Computed values

formula & space group & theory & absorption of a small sphere in water (400 to 700 nm) [μm²/μm³] & absorption of a small sphere in water (700 to 1350 nm) [μm²/μm³] \\
\hline
Ag$_6$RhF$_8$ & R$\bar{3}$m & r2SCAN & 9.1 & 5.1 \\